r²SCAN-D4/SMD//B3LYP-D4 predicts that aqueous-phase scission of the germanium–silicon bond in GeH2(OH)-SiH3 (a molecular model for SiGe) by the F⁻ ion (plus 3 explicit H2O, etchant conc. 1 M, proceeding associatively) (remark: this method missed its lab check; the change with temperature is unreliable; ωB97M-V's barriers for Ge and SiGe are far above those from measured etch rates) has a log₁₀(k_TST/s⁻¹) per bond (80 °C, [etchant] = 1 M) of -8.3.
r2SCAN predicts that the F_O–N_O pair in anatase titanium dioxide (charge state 0) has a Bader charge of one O atom 4.8 Å from the defect center of -1.15 e and a Bader charge of one O atom 4.9 Å from the defect center of -1.16 e.
transition-state theory on rev-vdW-DF2//r²SCAN+rVV10 predicts that the reaction O-H* + Ru(tmm)(CO)3 → O-Ru(CO)3(tmm·H)* (Ru(tmm)(CO)3 = tricarbonyl(trimethylenemethane)ruthenium) at a full inhibitor layer of tris(dimethylamino)(methyl)silane (bound by SiMe(NMe2)3 + H* → SiC5H15N2* + C2H7N; 0.7 per nm²) on amorphous SiO2 with a methylated surface, used as a model of SiOCH, having 2.8 Si-CH3 and 1.4 OH per square nanometer (10 Pa gas pressure, 1.45 nm² cell) (remark: not checked against measurements; one patch of a glass that a learned potential made; the product can fall back, so it assumes a further step that takes 1 s; the slab may have a lower form; with estimated vibrations) has a log10 of the site-normalized net reaction rate in s⁻¹ at 150 °C, with competing channels neglected of -20.5, a log10 of the site-normalized net reaction rate in s⁻¹ at 250 °C, with competing channels neglected of -19.2 and a log10 of the site-normalized net reaction rate in s⁻¹ at 350 °C, with competing channels neglected of -18.4.
ωB97X-D3(BJ) predicts that gaseous Fe(CO)4(OH2)⁻ (doublet, in loosely held pieces, anion of: aquatetracarbonyliron) has a ZPE of 1.551 eV.
LDA on r²SCAN+rVV10 geometries gives an unsupported (011) nanosheet comprising 7 cationic layers of orthorhombic Pca21-HfO2 (bulk polarization along c, pristine surfaces) (remark: not checked against measurements; it may have no barrier to the lower form; only metastable) a vacuum level (VL) offset of the +P face with respect to the −P face of -1.86 eV.
r²SCAN+rVV10//rev-vdW-DF2 gives the transfer of CH3CH(CH2)CH3 from adsorbed Al(CH3CH(CH2)CH3)(Me-amd) onto the Al/Sc-terminated Al3Sc(111) surface to leave adsorbed Al(Me-amd) (Me-amd: N,N'-dimethylacetamidinate) (remark: this method puts whole depositions too far uphill) a reaction energy relative to isolated adsorbed species, without coadsorbate interactions of 0.32 eV.
PBEsol + Landauer transport gives the Σ87 (11 -7 2)[11-2] symmetric tilt grain boundary in bcc Ta (remark: the same calculation in r2SCAN missed its lab check; may depend on the cell's size) a specific resistance (resistance × area) of 0.716 fΩ m², an average probability of electron reflection of 55.9 % and a ballistic Landauer conductance per unit area of 0.7811 ×10¹⁵ S/m².
HSE06 predicts that near-interface V_O, monoclinic HfO2(001) on amorphous SiO2 (interface 1 + 3.4 Å into m-HfO2, 3 hafnium neighbours) (remark: one site in one model; this method missed its lab check) has a 177Hf isotropic hyperfine interaction at the main spin-bearing atom, charge state +1 of 128.4 MHz.